1. fluorinated (001)-oriented m-HfO2 slab with 7.6 bridge-bonded F atoms per nm², surface Hf atom (bonded to 4 O and 2 F, and to N of the adsorbate; 0.9 Å below the adsorbate-free surface's top heavy atom) beside intact adsorbed SiMe2(NMe2)2, coverage 0.95 per nm²: r2SCAN ΔSCF on r2SCAN+rVV10 geometries (remark: its lab check passed, but had no case like this; one of several forms of this termination; the surface is metastable, as it has a lower form; less sure for a transition metal in a compound) core-level Hf 4f7/2 binding-energy shift (relative to the substrate's own line) 0.09 eV, initial-state part of the Hf 4f7/2 shift (relative to the substrate's own line) -0.04 eV, final-state (screening) part of the Hf 4f7/2 shift (relative to the substrate's own line) 0.13 eV